First-principles data

[detailed balance with unit sticking on rev-vdW-DF2] AlHCl2 adsorbed on Al/Cu-terminated θ-CuAl2(101) (remark: this method missed its lab check on binding energies): common logarithm of the desorption rate coefficient k_des in s⁻¹ at 200 °C = 2.4, common logarithm of the desorption rate coefficient k_des in s⁻¹ at 300 °C = 4.8, common logarithm of the desorption rate coefficient k_des in s⁻¹ at 400 °C = 6.5
[detailed balance with unit sticking on RPBE//rev-vdW-DF2] AlI3 adsorbed on the Al/Cu-terminated (001) surface of η2-CuAl, indexed with b < c < a (remark: the same calculation in rev-vdW-DF2 missed its lab check on binding energies): common logarithm of the desorption rate coefficient k_des in s⁻¹ at 200 °C = 2.6, common logarithm of the desorption rate coefficient k_des in s⁻¹ at 300 °C = 5.0, common logarithm of the desorption rate coefficient k_des in s⁻¹ at 400 °C = 6.8
[detailed balance with unit sticking on rev-vdW-DF2] Al(Me-amd)(CH3)2 surface species on Al/Ru-terminated RuAl(110), Me-amd: N,N'-dimethylacetamidinate (remark: this method missed its lab check on binding energies; some starts fell apart, so it may be short-lived): common logarithm of the desorption rate coefficient k_des in s⁻¹ at 200 °C = -0.6, common logarithm of the desorption rate coefficient k_des in s⁻¹ at 300 °C = 3.2, common logarithm of the desorption rate coefficient k_des in s⁻¹ at 400 °C = 5.8
[detailed balance with unit sticking on r²SCAN+rVV10//rev-vdW-DF2] CH2CHCHCH2/Ni2Al3(10-11) (Al-terminated) (remark: the same calculation in rev-vdW-DF2 missed its lab check on binding energies): common logarithm of the desorption rate coefficient k_des in s⁻¹ at 200 °C = -11.0, common logarithm of the desorption rate coefficient k_des in s⁻¹ at 300 °C = -6.0, common logarithm of the desorption rate coefficient k_des in s⁻¹ at 400 °C = -2.4